Simulation summary

At the DD-PBE0 on HSE06 geometries level, the B–Sc complex (B(Si)–Sc(Si)) in 4H-SiC (space group P63mc) (4H polytype, charge -1, spin 1/2, on the hexagonal site of Si and the quasi-cubic site of Si, about Cs symmetry, nucleus: Si with 4 C at 1.87 to 1.89 Å, 4.53 Å from the atom with the most spin, mean of 2 alike) shows a N↑ − N↓ in the atom's Voronoi cell of 0.009 electrons.
According to HSE06, substitutional N on the O site (N(O)) in hexagonal La2O3 (N↑ − N↓ equivalent to 0 μB at q = +1 and 1 μB at q = 0, higher-lying local minimum at q = 0) (remark: one charge is never the lowest (negative U); the host also self-traps holes; such barriers missed their lab check, and real ones can be far lower) has a Marcus activation energy for hole capture by the defect in charge state 0 of 2.44 eV.
According to HSE06 on r2SCAN geometries, an O atom (neighbours Ga at 1.91 Å (which has 3 O), Zn at 1.92 Å (3 O), Zn at 2.04 Å (4 O), Zn at 2.33 Å (5 O); 3.12 Å from the defect) at an O vacancy holding one H (charge 0; as H on metal; the missing O was bonded to 1 Ga and 2 Zn; nearest metals Ga at 1.8 Å, Zn at 1.9 Å, Zn at 1.9 Å, Zn at 3.2 Å and Zn at 3.3 Å) in amorphous Ga-Zn-O with Ga:Zn = 1:5 (remark: a learned potential made the glass; it may ionize in a larger cell; this form is never the stable one in HSE06) has a s-channel spin population in the atom's projector augmented-wave sphere of 0.011 electrons and a p component of the local spin magnetization in the PAW sphere of 0.059 electrons.
According to HSE06 on r2SCAN geometries, an O atom (bonded to 1 In and 2 Ga at 1.82 to 2.11 Å) in amorphous In-Ga-O with In:Ga = 1:1 (defect-free, melt-quenched sample 6) (remark: such values missed their lab check; a learned potential made the glass) has an electric quadrupole coupling constant C_Q of the O-17 nucleus of 4.83 MHz.
At the PBEsol at r2SCAN's lattice level, the Sc–N complex (Sc(Al)–N(i)) in wurtzite AlN (Cs geometry, charge q = -3) shows a ⟨d(N–Al)⟩ (defect N, 3 neighbors, 72-site cell, 1 k-point) of 1.952 Å.
At the rev-vdW-DF2 level, the band of the C-H stretch of CH bonded to two C and O (one mode per cell) at the reacting site after the step AlMe2(OiPr) → AlMe(OiPr)* + Me* on bare Ru(0001) (1.0 nm² cell) (remark: such values missed their lab check in r2SCAN+rVV10; the product may have lower forms) shows a harmonic vibrational wavenumber ν̃ of 2796 1/cm.
According to r2SCAN, Br bound to the N vacancy in WN (space group Pm-3m) (Br coordinated by 4 W and 8 N) (remark: rough, from a coarse k-mesh) has a relaxation volume of 15.6 Å^3.
At the r2SCAN level, one excess Sc atom in hydrogenated a-SiN at 20 at.% H (charge 0 e, most stable site in each amorphous cell, cell-averaged) (remark: this method missed its lab check; the glass is a bond-switching model; the guest binds to a flaw of the glass in some cells) shows a first-neighbour distance of the Sc atom of 2.13 Å.
At the r2SCAN level, an In atom (bonded to 6 O; 2.48 Å from the defect) at interstitial H (charge +1; as a hydroxyl; nearest metals Ga at 2.4 Å, In at 2.5 Å, Ga at 2.5 Å, Ga at 2.8 Å and Ga at 3.0 Å) in a-InGaZnO (In:Ga:Zn = 2:3:1) (remark: not checked against measurements; a learned potential made the glass; includes a lasting rearrangement of the glass; without the cell's charged background, about 0.2 eV higher per unit of positive charge; with the core hole its sign may differ) shows an initial-state indium 1s core-electron binding energy minus its mean value in the film without defects of 0.45 eV and an In 1s BE shift (initial state only, same atom, defective minus pristine) of 0.33 eV.
According to r2SCAN, an Au atom occupying an Zr site in amorphous ZrB2 (sample mean, one value per site) (remark: not checked against measurements; a learned potential made the glass; some hops end in hardly any well; some hops differ from the host atom's; only 2 sites gave a value; sites were chosen for an easy hop of the host's atom) has an activation energy offset from zirconium self-diffusion by vacancy hopping (migration energy difference minus vacancy binding energy) of -0.81 eV.
According to HSE06 ΔSCF on r2SCAN+rVV10 geometries, a Hf atom (bonded to 3 N and 5 C, and to F of the surface) of intact adsorbed HfCp(NMe2)3 on amorphous HfO2 with 6.7 F atoms/nm² (at a coverage of 0.84/nm²) (remark: its lab check passed, but had no case like this; one small patch, and a learned potential made the glass; the surface is metastable, as it has a lower form; its calibration, in a metal, may not carry over; less sure for a transition metal in a compound) has a Hf 4f7/2 BE (vs. E_vac of the adsorbate-free surface, one-point calibration to experiment) of 22.07 eV.
At the RPBE on rescaled r2SCAN geometries level, interstitial P in WSi2 (space group I4/mmm) (most stable site, P next to 4 Si and 3 W, host Si displaced off the lattice sites, P taken from P2 gas) (remark: not checked against measurements) shows a heat of solution without zero-point correction of 5.59 eV and an energy of solution corrected for zero-point vibrations using r2SCAN frequencies of 5.64 eV.
At the DD-r2SCAN level, Ag on Zn's site next to Si on Zn's site in wurtzite ZnO (space group P63mc) (in its lowest form at each charge) (remark: not checked against measurements) shows a charge-state +2 relaxation volume, Fermi level pinned to the valence band edge of 6.4 Å^3, a relaxation volume in charge state +2 with the Fermi level at the conduction band minimum of 11.4 Å^3, a ∂E^f/∂ε_biax, (001) plane, tensile ε > 0, q = +2, EF = VBM of -166 meV/%, a strain sensitivity of the defect formation energy under [100] uniaxial tensile stress, signed minimum over orientations (q = +2, Fermi level at VBM) of -67 meV/% and a strain coefficient of the formation energy (tension positive) for uniaxial loading along [100] with free lateral relaxation, most positive over orientations, charge +2, Fermi level at EV of -22 meV/%.
According to HSE06 on r2SCAN geometries, an O atom (bonded to 1 In and 2 Ga; 3.14 Å from the defect) at an O vacancy (charge 0; the missing O was bonded to 1 In and 2 Ga; nearest metals Ga at 1.3 Å, Ga at 1.4 Å, In at 2.6 Å, Ga at 3.3 Å and In at 3.7 Å) in amorphous In-Ga-O with In:Ga = 1:5 (remark: such values missed their lab check; a learned potential made the glass) has an electric quadrupole coupling constant C_Q of the O-17 nucleus of 4.24 MHz.
According to r2SCAN ΔSCF on r2SCAN+rVV10 geometries, a surface Ta atom (bonded to H and 3 N; level with the adsorbate-free surface's top heavy atom; one of 2 alike) beside reacted EtSH (split into C2H5 (on Ta), S (on Ta) and H (on Ta)) on bare θ-TaN(0001), ending in Ta (at a coverage of 1.12/nm²) (remark: its lab check passed, but had no case like this; the surface is metastable, as it has a lower form; its calibration, in a metal, may not carry over; other products may be lower) has a BE(Ta 4f7/2) relative to the Fermi edge with single-line experimental calibration of 22.72 eV.
At the RPBE//r2SCAN+rVV10 level, the reaction Co(Me2amd)2* + 2 H* (on O) → Co vacancy holding 2 H + Co(Me2amd)2(g) (Me2amd = N,N'-dimethylacetamidinate) at a top Co atom (originally bonded to 5 O) on unpassivated CoO(100) surface (1.42 nm² slab cell) (remark: not checked against measurements; a structure isn't fully relaxed; another spin state is close in energy; crowded by its periodic images; includes a rearrangement of the surface) shows an E_des(etch product) of 0.29 eV.